Calculated properties

BaGa in R-3m, neutral interstitial barium (Ba(i)), 28-atom cell by DFT-r2SCAN -> largest host-atom relaxation distance 0.357 Å
Ga5AlN6 in Pm, neutral gallium vacancy (V(Ga)) (site 5 of 5), 24-atom cell, from the pure elements by DFT-PBEsol (remark: doubtful) -> E_f 7.33 eV
Cd2ZnS2Te in P3m1, In substituting for Cd (site 4 of 4), 6.25% In by DFT-HSE06 (remark: doubtful) -> calculated maximum gap around the Fermi energy 0.779 eV
CsCl-type NiMn, tungsten replacing manganese (W(Mn)), 1 in 16 by DFT-r2SCAN -> a-axis lattice constant 2.925 Å, mean dopant-site bond length (CN = 8) 2.524 Å, change in average atomic volume 0.618 %
Ni6BSi2 in P31m, neutral silicon vacancy (V(Si)), 27-atom cell, from the pure elements by DFT-r2SCAN -> E_f 2.92 eV
RhZnSn in F-43m by DFT-r2SCAN -> a-axis lattice constant 6.075 Å
V3MoN4 in P-6m2 by DFT-r2SCAN -> volume 8.9 Å3/atom
potassium manganese trifluoride (KMnF3) in P21/m, (0 0 1)-oriented surface, 8.8 Å film by HSEsol (remark: not the ground state) -> calculated energy gap 3.66 eV
GaI2 in C2, (100) surface, 16.5 Å film by DFT-PBEsol -> ionization energy 6.29 eV
tetragonal lead titanium oxide, ruthenium replacing lead (Ru(Pb)), 1 in 8 by DFT-r2SCAN -> net spin magnetisation per cell 2 μ_B
CsHg2TlTeSe3 in P1 by PET-MAD-S 1.6+D3(BJ) (machine-learned potential) -> isotropic aggregate V_S 1.116 km s⁻¹, Debye temperature from elastic constants 112.2 K
TaOCl2Br in C2/m, neutral O vacancy, 30-atom cell by r²SCAN+rVV10 -> net spin magnetisation per cell 2 μ_B, largest single-site spin moment (m_max) 0.260 μ_B
BaMg2FeH8 in P-3m1, (10-10)-oriented surface, 7.8 Å film by DFT-PBEsol -> ionization energy 3.83 eV
Ba2PI in R-3m by r²SCAN+SOC -> CBM effective mass 0.48 m_0
W2Mo5 in I4/mmm, neutral tungsten antisite on the molybdenum site (W(Mo)) (next to 8 Mo), 35-atom cell, Mo-rich by DFT-HSE06 (remark: doubtful: it includes the strain energy of another functional's geometry) -> E_f -0.03 eV
Ti3AuC in Pm-3m, oxygen replacing carbon (O(C)), 1 in 8 by MS-B86bl (remark: doubtful: it includes the strain energy of another functional's geometry) -> energy of substitution -3.15 eV